* GeSi2C3 (P63mc), on the lattice of SnSi2C3: PET-OMat-S (machine-learned potential) single-crystal elastic constant C44 125.9 GPa, Poisson's ratio (Hill) 0.062, polycrystalline longitudinal elastic wave velocity v_l 9.083 km s⁻¹, polycrystalline transverse sound velocity 6.206 km s⁻¹, Debye temperature Θ_D from the average sound velocity 869.9 K
* rhombohedral ordered Mg0.4Cd0.2Zn0.4S (No. 160): MACE-MPA-0 (machine-learned potential) single-crystal elastic constant C44 17.40 GPa, Poisson's ratio (Hill) 0.337, polycrystalline longitudinal elastic wave velocity v_l 5.137 km s⁻¹, polycrystalline transverse sound velocity 2.550 km s⁻¹, Debye temperature Θ_D from the average sound velocity 301.4 K
* rhombohedral Ta4Nb3C7 (No. 160): PET-OMat-S (machine-learned potential) single-crystal elastic constant C44 205.9 GPa, Poisson's ratio (Hill) 0.263, polycrystalline longitudinal elastic wave velocity v_l 6.813 km s⁻¹, polycrystalline transverse sound velocity 3.865 km s⁻¹, Debye temperature Θ_D from the average sound velocity 569.9 K
* rhombohedral Rb2Cs2PBr (No. 166), lattice parameters set to Rb2Cs2PCl values: PBE single-crystal elastic constant C44 4.62 GPa, Poisson's ratio (Hill) 0.315, polycrystalline longitudinal elastic wave velocity v_l 2.240 km s⁻¹, polycrystalline transverse sound velocity 1.163 km s⁻¹, Debye temperature Θ_D from the average sound velocity 106.4 K
* rhombohedral Nb3Ta3PtAl (No. 146): SevenNet-l3i5 (machine-learned potential) single-crystal elastic constant C44 56.85 GPa, Poisson's ratio (Hill) 0.387, polycrystalline longitudinal elastic wave velocity v_l 4.556 km s⁻¹, polycrystalline transverse sound velocity 1.954 km s⁻¹, Debye temperature Θ_D from the average sound velocity 252.6 K
* trigonal AlB2N2P (No. 156): MACE-MPA-0 (machine-learned potential) single-crystal elastic constant C44 102.0 GPa, Poisson's ratio (Hill) 0.320, Vickers hardness H_V from an empirical formula 13.01 GPa, polycrystalline longitudinal elastic wave velocity v_l 10.14 km s⁻¹, polycrystalline transverse sound velocity 5.217 km s⁻¹, Debye temperature Θ_D from the average sound velocity 823.9 K
* CoNiCu (I4mm): MACE-MPA-0 (machine-learned potential) single-crystal elastic constant C44 108.9 GPa, Poisson's ratio (Hill) 0.302, polycrystalline longitudinal elastic wave velocity v_l 5.580 km s⁻¹, polycrystalline transverse sound velocity 2.974 km s⁻¹, Debye temperature Θ_D from the average sound velocity 440.7 K
* Ti2CoCu (P4/mmm): EAM (force field) single-crystal elastic constant C44 87.71 GPa, Poisson's ratio (Hill) 0.377